LDA (VWN) predicts that SnS2 (space group Pa-3) (remark: doubtful: it includes the strain energy of another functional's geometry) has an energy relative to the Fd$\bar{3}$m phase of 191.4 meV per atom.